Calculated properties

formula & space group & system & functional & remark & energy of formation [eV] \\
\hline
gallium aluminum sulfide (GaAlS3) & Pnma, orthorhombic & neutral Al_Ga, pure-element reservoirs, 40-atom supercell & optB86b-vdW & doubtful: it includes the strain energy of another functional's geometry & -1.08 \\
zirconium titanium molybdenum nitride (Zr2TiMo3N6) & P312, trigonal & neutral Zr_Mo (site 1 of 3), pure-element reservoirs, 36-atom supercell & PBEsol & - & -1.75 \\
intermetallic Ca2Pd3Ag & P63/mmc, hexagonal & neutral V_Pd, pure-element reservoirs, 36-atom supercell & SOGGA11 & doubtful: it includes the strain energy of another functional's geometry & 1.64 \\
francium ruthenium fluoride (FrRuF6) & R-3m, rhombohedral & neutral V_F, pure-element reservoirs, 24-atom supercell & r2SCAN+D3(BJ)-ATM & - & 3.87 \\
intermetallic TaNi5 & F-43m, cubic & neutral V_Ni (16-fold site), 24-atom cell, Ni-rich growth conditions & r2SCAN & - & 1.96 \\
Pt2CuAl2 & P4/mbm & neutral Al vacancy, 30-atom cell, from the pure elements & PBEsol & - & 2.45 \\
Hf4Sb2AsP & P-3m1, trigonal & neutral As_Sb, pure-element reservoirs, 32-atom supercell & HSE06 & doubtful: it includes the strain energy of another functional's geometry & -0.69 \\
InB4Sb5 & Cm, monoclinic & neutral V_Sb (next to 3 B), pure-element reservoirs, 30-atom supercell & SevenNet-0 (machine-learned potential) & - & 0.71 \\